Simulation summary

## Hf<sub>2</sub>RuAu<sub>6</sub> (space group C2/m, No. 12), (100)-oriented surface, 12.0 Å film
DFT-HSE06 results
work function Φ: 4.33 eV